Compound; Symmetry; Functional; Result
double perovskite La₂CoIrO₆; -; r2SCAN+U; "crystal density 8.25 g/cm3; formation energy with respect to competing phases -12 meV per atom"
Hf2Ti7C6; R-3; r²SCAN; "crystal density 6.62 g/cm3; formation energy with respect to competing phases 75 meV per atom; cohesive energy 6.91 eV/atom; D(EF) 0.62 per eV per atom"
wurtzite-derived Zn₂PN₃; -; PBE; "crystal density 5.25 g/cm3; formation energy with respect to competing phases -235 meV per atom; cohesive energy 3.94 eV/atom"
Fe₁₁O₁₆; C2, #5; r2SCAN+U; "crystal density 4.82 g/cm3; formation energy with respect to competing phases 62 meV per atom"